Computed values

When LaY2Bi3 [Immm] is calculated with r2SCAN+rVV10, the perceptual lightness L* is 70, the CIELAB a* (+ red, − green) is 0.00, the CIE b* is -1 and the chroma C* is 1. We ran r2SCAN shifted to the HSE06 gap on HgAl₄O₇ [No. 15] and found that its optical absorption edge at 1 μm⁻¹ (direct transitions only) is 4.38 eV, its computed onset energy in excess of the band gap E_g is 0.49 eV, its optical absorption edge at 10 μm⁻¹ (direct transitions only) is 5.39 eV, its direct optical absorption coefficient α at λ = 589 nm is 0.00 per μm and its ideal solar cell efficiency η (thickness L = 0.5 μm, direct absorption) is 0.0 %.